DFT results

r2SCAN gives NaGdO2 (I41/amd) a formation energy of -2.97 eV per atom.
r²SCAN+rVV10 predicts that trigonal CoGa$_2$Se$_4$ (P$\bar{3}$m1) has a formation energy of -0.56 eV per atom.